crystal, symmetry, system, method, result
TiNi6In, P4/mmm, -, r2SCAN, average Bader volume of Ti 8.8 Å³; average Bader volume of Ni 12.2 Å³; average Bader volume of In 14.0 Å³
Rh4GeAs3, "Pm, monoclinic", -, r2SCAN, single-crystal elastic constant C44 86.9 GPa; single-crystal elastic constant C55 90.2 GPa; single-crystal elastic constant C66 81.6 GPa; single-crystal elastic constant C15 -0.8 GPa; single-crystal elastic constant C25 -0.5 GPa; single-crystal elastic constant C35 3.7 GPa
LaYSi, I4/mmm, -, r2SCAN, main component Vzz of the EFG tensor at La -0.71 ×10²¹ V/m²; quadrupole asymmetry parameter for lanthanum 0.00; La NQCC (absolute value) 3.53 MHz; highest pure quadrupole resonance frequency of lanthanum 0.757 MHz; main component Vzz of the EFG tensor at Y 8.37 ×10²¹ V/m²; quadrupole asymmetry parameter for yttrium 0.68
AgNiF3, "Cmcm, orthorhombic", -, r2SCAN+U shifted to the HSE06 gap, "direct absorption edge (α = 1 μm⁻¹) 4.82 eV; calculated energy difference ΔE (absorption onset minus band gap) 1.10 eV; direct absorption edge (α = 10 μm⁻¹) 5.92 eV; direct-transition absorption coefficient α(589 nm) 0.00 per μm; ideal solar cell efficiency η (thickness L = 0.5 μm, direct absorption) 0.0 %"
LiAgPtCl6, "P-31c, trigonal", -, r2SCAN, electron effective mass in the ab plane 3.5 m_e; electron mass parallel to the c-axis 1.3 m_e
Tl2F3, "C2/m, monoclinic", -, r2SCAN, splitting of the top two valence bands 0.30 eV
C24H26CuO4, P-1, -, r2SCAN+rVV10, saturation magnetization 0.024 T
ErNiC2, "Amm2, orthorhombic", -, r2SCAN, single-crystal elastic constant C11 234 GPa; single-crystal elastic constant C12 68.2 GPa; single-crystal elastic constant C13 83.1 GPa; single-crystal elastic constant C22 423 GPa; single-crystal elastic constant C23 176 GPa; single-crystal elastic constant C33 359 GPa
TlAg6O8(NO3), "Fmm2, orthorhombic", -, r2SCAN, "ε″ (interband, 3 eV) 7.0; ε″ (interband, 5 eV) 2.2"
Rb2CuRhBr6, "P-3m1, trigonal", -, r2SCAN+rVV10 shifted to the HSE06 gap, refractive index at 589 nm (E ⊥ c) 2.07; c-axis refractive index at 589 nm 2.78
Mg5Au2Sn2, "Cmce, orthorhombic", -, r2SCAN, Fermi-level DOS projected onto Au 5d orbitals (per eV per Au atom) 0.032; Fermi-level DOS projected onto Sn 5s orbitals (per eV per Sn atom) 0.039; Fermi-level DOS projected onto Sn 5p orbitals (per eV per Sn atom) 0.64
Ga2SeS2, "Cc, monoclinic", -, r2SCAN, electron effective mass me* at 2° from the (001) normal 0.20 m_e; electron effective mass at 2° from the a axis 0.30 m_e; me*[010] 0.34 m_e
MgPd4GaAl2, R-3m, -, r2SCAN, DOS at the Fermi level 0.30 per eV per atom
BaSr2CaAg, P4/mmm, -, r2SCAN, single-crystal elastic constant C11 33.1 GPa; single-crystal elastic constant C12 9.7 GPa; single-crystal elastic constant C13 8.7 GPa; single-crystal elastic constant C33 33.3 GPa; single-crystal elastic constant C44 9.0 GPa; single-crystal elastic constant C66 7.6 GPa
RbGdMo2O8, "P-3m1, trigonal", Gd-155 Mossbauer data, r2SCAN, δ(Gd) relative to the SmPd3 source 0.53 mm/s; electric quadrupole interaction parameter eQV_zz for gadolinium -4.43 mm/s; main component Vzz of the EFG tensor at Gd -10.1 ×10²¹ V/m²; quadrupole asymmetry parameter for gadolinium 0.00
Na3Bi3US8, "R-3m, rhombohedral", -, r2SCAN+rVV10, main component Vzz of the EFG tensor at Na 0.116 ×10²¹ V/m²; quadrupole asymmetry parameter for sodium 0.60; Na NQCC (absolute value) 0.291 MHz; highest pure quadrupole resonance frequency of sodium 0.154 MHz; main component Vzz of the EFG tensor at Bi -5.96 ×10²¹ V/m²; quadrupole asymmetry parameter for bismuth 0.62
RaSrCuO3, "C2/m, monoclinic", -, r2SCAN+U, Cu–O nearest-neighbor distance 1.95 Å; Sr–O nearest-neighbor distance 2.52 Å; Ra–O nearest-neighbor distance 2.69 Å
Sn2AsS, "R-3m, rhombohedral", -, r2SCAN, reflectance at a wavelength of 450 nm 65 %; reflectance at a wavelength of 550 nm 68 %; reflectance at a wavelength of 633 nm 66 %; reflectance at a wavelength of 650 nm 64 %
Ba2Pd6SnB, "R-3m, rhombohedral", -, r2SCAN, DOS at the Fermi level 0.56 per eV per atom
Zr2NiPdAu2In2, P-4m2, -, r2SCAN, Zr–Au nearest-neighbor distance 2.83 Å; Zr–Ni nearest-neighbor distance 2.83 Å; Au–In nearest-neighbor distance 2.85 Å; Ni–In nearest-neighbor distance 2.85 Å; Pd–In nearest-neighbor distance 2.88 Å
Y2Pt4Ge3Si, P-4m2, -, r2SCAN, average partial charge on yttrium by Bader partitioning 1.82 e; average partial charge on platinum by Bader partitioning -1.36 e; average partial charge on germanium by Bader partitioning 0.31 e; average partial charge on silicon by Bader partitioning 0.90 e
Y6GaTe3Se2, "C2/m, monoclinic", -, r2SCAN+rVV10, number of 5s electrons per tellurium atom in filled states 1.6; mean energy of the filled tellurium 5s states measured from the Fermi level -12.61 eV; number of 5p electrons per tellurium atom in filled states 4.6; mean energy of the filled tellurium 5p states measured from the Fermi level -4.22 eV; number of 4p electrons per selenium atom in filled states 4.6; mean energy of the filled selenium 4p states measured from the Fermi level -5.05 eV
WGeAs, "C2/m, monoclinic", -, r2SCAN, DOS at the Fermi level 0.11 per eV per atom
SrLaAgTe2Se, Cmcm, -, r2SCAN+rVV10, main component Vzz of the EFG tensor at Se -11.2 ×10²¹ V/m²; quadrupole asymmetry parameter for selenium 0.95